Simulation summary

| crystal | symmetry | system | method | 50% thermal conductivity accumulation frequency [1/cm] | 90% thermal conductivity accumulation frequency [1/cm] |
|---|---|---|---|---|---|
| ThHTeI | R3m | 600 K | r2SCAN+rVV10 | 35 | 83 |
| LaAlSe2 | Pm | 600 K | r2SCAN | 64 | 116 |